Calculated properties

r2SCAN gives a free-standing 0.66 nm thick (112) film of NbP (I41md) (6 atomic layers, unlike faces with the top one Nb-terminated) (remark: magnetic here, unlike the bulk, perhaps spuriously) a relaxed interlayer distance between layers 1 and 2 from the top of 0.029 angstrom, a relaxed interlayer distance between layers 2 and 3 from the top of 1.976 angstrom and a relaxed interlayer distance between layers 3 and 4 from the top of 0.399 angstrom.